When the Pd(111) surface carrying 3.8 adsorbed fluorine atoms per nm², with no termination before adsorption (periodic surface cell, 0.79 nm² in area) is calculated with r2SCAN+rVV10 (remark: its electronic state is in doubt; r2SCAN+rVV10's magnetism here may be an artefact; this method missed its lab check on level shifts), the electron work function is 6.19 eV and the Δφ vs. the unmodified surface is 0.93 eV.
When an O atom (neighbours Ga at 1.86 Å (which has 3 O), Ga at 1.91 Å (4 O), Zn at 1.98 Å (4 O); 2.84 Å from the defect) at an O vacancy holding one H (charge -1; as H on metal; the missing O was bonded to 1 Ga and 3 Zn; nearest metals Ga at 1.8 Å, Zn at 2.6 Å, Zn at 2.6 Å, Zn at 2.7 Å and Ga at 2.8 Å) in a-Ga-Zn-O (cation ratio Ga:Zn = 1:1) is calculated with LAK ΔSCF on r2SCAN geometries (remark: not checked against measurements; a learned potential made the glass; metals trap two of the electrons; includes a lasting rearrangement of the glass; without the cell's charged background, about 0.2 eV higher per unit of positive charge), the O 1s chemical shift in binding energy, referenced to the average of all O sites in the defect-free film is 0.33 eV.
When the reaction Si-C + H2S → Si-SH + H-C of one molecule with one Si-C bond in amorphous silicon oxycarbide with 9% C and no H (modelled as Si42C10O64) (at one 1.89 Å bond picked as typical, with the attacked Si bonded to 2 O and 2 C, and the leaving C to 4 Si at angles of 82°, 112° and 120° to the bond, with the molecule beside it, before it reacts) is calculated with r2SCAN+rVV10 (remark: the glass is a bond-switching model), the Bader atomic charge Q of the attacked silicon centre is 3.03 e, the QTAIM charge of the leaving C atom is -2.74 e, the partial charge (Bader) on the molecule's S is 0.08 e and the AIM charge on the hydrogen atom being transferred is -0.02 e.
When the fragmentation of surface-bound SiI₃OCH(CH₃)₂ into surface-bound CH₃CH(CH₃)O and SiI₃ on the Si-terminated (021) plane of C49-type TiSi₂ (a shortest, b longest) is calculated with harmonic transition-state theory on optB88-vdW//rev-vdW-DF2 (remark: the same calculation in rev-vdW-DF2 missed its lab check on barriers; only an estimate, as no saddle converged; further bonds break past the saddle), the base-10 logarithm of the forward reaction rate constant in s⁻¹ at 200 °C is 9.8, the base-10 logarithm of the forward reaction rate constant in s⁻¹ at 300 °C is 10.1, the base-10 logarithm of the forward reaction rate constant in s⁻¹ at 400 °C is 10.3 and the reactive sticking coefficient at 300 °C (log10) is -0.4.
We ran transition-state theory on r2SCAN+rVV10 on a single Se atom with free-standing graphene containing a 21.8° tilt boundary of 5- and 7-membered rings (remark: not checked against measurements; bonds of the sheet break open; the atom probably desorbs more easily than it passes; rough, by a factor of ten or more; no tunnelling) and found that its log10 k (k in s⁻¹) for crossing the sheet's penetration barrier at 25 °C, starting from the landing site is -106.0, its log10(A / s⁻¹) for passage through the sheet from the landing site at 25 °C is 11.7, its log10 k (k in s⁻¹) for crossing the sheet's penetration barrier at 400 °C, starting from the landing site is -40.4 and its log10(A / s⁻¹) for passage through the sheet from the landing site at 400 °C is 11.8.
We ran DD-r2SCAN on the (Mg_{Si}–Cᵢ) defect complex in 4H-SiC (Si site with quasi-cubic stacking, spin magnetic moments of 1 μB in the +1 charge state and 0 μB in the 0 charge state, with the 0 state in a metastable atomic configuration) (remark: it has rearranged away from the named sites; such values missed their lab check) and found that its free-to-bound emission linewidth at 0 K (electron capture in charge state +1) is 0.42 eV.
We ran LDA + Landauer transport on Mn at the coherent twin boundary of a Σ3 (111)[1-10] symmetric tilt bicrystal of fcc Ir (substitutional solute on the Ir site, 5.21 atoms nm⁻²) (remark: the same calculation in r2SCAN missed its lab check on pure metals' clean boundaries; what a magnetic solute adds depends strongly on the functional; may not be converged) and found that its specific resistance, ↑ spin channel only is 0.367 fΩ m² and its spin-down channel area-specific resistance is 0.788 fΩ m².
When the ligand transfer F* + AlCl(CH3)2 → CH3* + AlFCl(CH3), which hands CH3 to a top In atom (originally bonded to 3 O and 3 F; already with 2 CH3 in place of as many F; already 2.7 Å from its original site) on bixbyite-structure In₂O₃(111) fluorinated to 3.4 F per nm² (periodic surface cell, 1.78 nm² in area) is calculated with r2SCAN+rVV10, the q_Bader(F, reacting atom) at the TS is -0.86 e, the q_Bader(Al, reacting atom) at the TS is 2.48 e and the q_Bader(C, reacting atom) at the TS is -0.60 e.
We ran r2SCAN+rVV10 on the antipolar Pbca phase of HfO₂ with Al and P substituted on 6.25% and 6.25% of the cation sites, respectively (σ = 0, single SQS configuration, Hf₂₈Al₂P₂O₆₄) (remark: not checked against measurements) and found that its total energy relative to monoclinic is 82.6 meV per formula unit.
When a ferroelectric o-phase (Pca21) Hf₀.₅Zr₀.₅O₂ (001) layer between two grounded W (110) contacts (thickness: 8 cation planes, alloy: ordered, electrodes: bcc W strained to the film, model: abrupt, single-domain, P reference: cubic fluorite, top interface: 100% Sc on the outermost cation sites and 1/2 O removed per site, P direction: top to bottom) is calculated with r2SCAN+rVV10 (remark: not checked against measurements), the ratio of the out-of-plane polarization in the middle of the film to that of the bulk is 94 %.
When a 2-atom Pd cluster on hydroxylated monoclinic HfO2(-111), with 2.3 terminal OH and 2.3 bridging OH per nm² (lowest form found, unreacted with the surface) is calculated with rev-vdW-DF2 (remark: the same calculation in r2SCAN+rVV10 missed its lab check), the binding energy per atom relative to isolated adatoms (positive = bound) is -0.17 eV, the dissociation energy for loss of one atom as an isolated adatom is -0.34 eV, the ΔE per atom relative to bulk metal is 1.82 eV and the energy released per atom on forming the adsorbed cluster from free gas-phase atoms (positive if exothermic) is 2.20 eV.
When a Ga vacancy with added H (charge +2; spin moment 2 μB; 2.2 Å into the amorphous InGaZnO4 from the interface; nearest its centre are H at 0.4 Å, O at 1.3 Å and O at 1.8 Å) in a stack of model 2 of an amorphous SiO₂ film on amorphous InGaZnO₄ is calculated with PBEsol on HSE06 geometries (remark: atoms' shifts narrowly missed their lab check; one small model of the interface; includes a wider rearrangement of the stack; atoms move off their sites), the defect-induced initial-state ΔEB(O 1s) for one atom at a distance of 1.3 Å from the defect center is 1.01 eV, the defect-induced initial-state ΔEB(O 1s) for one atom at a distance of 1.8 Å from the defect center is -0.27 eV, the defect-induced initial-state ΔEB(O 1s) for one atom at a distance of 2.4 Å from the defect center is 4.76 eV, the defect-induced initial-state ΔEB(In 3d) for one atom at a distance of 2.8 Å from the defect center is 0.97 eV, the defect-induced O 1s core-level binding energy shift (initial-state approximation, single atom at 2.9 Å from the defect centre, lower-valued of 2 groups there) is 2.09 eV and the change in O 1s binding energy on introducing the defect (initial-state model, single atom, higher in value of 2 kinds of site 2.9 Å from the defect centre) is 5.08 eV.
We ran r2SCAN+rVV10 on polar orthorhombic (Pca21) HfO2 with Y on 6.25% of the cation sites and compensating vacancies on 1.56% of the O sites ((111) film at 0% biaxial strain, one quasi-random Hf30Y2O63 cell, uniform polarization reversal with oxygen crossing the cation planes, through Pbcm) and found that its mean distance moved by the anions relative to the cations is 0.705 Å and its average dynamical charge per anion along the switching path is -2.03 e.
We ran transition-state theory with Eckart tunneling on r2SCAN-D4//ωB97X-D3(BJ) on the gas-phase oxidative addition MoI4 + CH4 → MoH(CH3)I4 (remark: the same calculation in ωB97M-V missed its lab check on rates; needs a change of spin, so may be far slower; may be far slower at low pressure; a path in another spin may be far faster) and found that its base-10 logarithm of the bimolecular rate constant in cm³ molecule⁻¹ s⁻¹ for the singlet path at 100 °C in the high-pressure limit is -41.1, its base-10 logarithm of the bimolecular rate constant in cm³ molecule⁻¹ s⁻¹ for the singlet path at 200 °C in the high-pressure limit is -35.0, its base-10 logarithm of the bimolecular rate constant in cm³ molecule⁻¹ s⁻¹ for the singlet path at 300 °C in the high-pressure limit is -31.1 and its base-10 logarithm of the bimolecular rate constant in cm³ molecule⁻¹ s⁻¹ for the singlet path at 400 °C in the high-pressure limit is -28.2.
We ran DFT-PBEsol on P on Mo's site at the ⟨100⟩ edge dislocation in Mo [Im-3m] (Burgers vector ⟨100⟩, line along ⟨011⟩, glide plane (011), one defect per 8.9 Å of line) and found that its shortest interatomic distance to P in the bulk crystal is 2.68 Å and its Löwdin charge of P in the bulk is -0.18 e.
We ran DFT-HSE06 on interstitial hydrogen near the 4H-SiC(0001)/Al₂O₃ interface (a-Al₂O₃ on 4H-SiC(000-1), C face, interface 2, 0.4 Å into the Al₂O₃, neighbours 1 C at q = +1, 1 C at q = -1) (remark: one site in one model) and found that its total spin moment in charge state -1 is 0.00 μ_B, its closest-neighbor bond length of the H atom, to C, charge state -1 is 1.094 Å and its IAO atomic charge of H for the defect in charge state -1 is 0.18 e.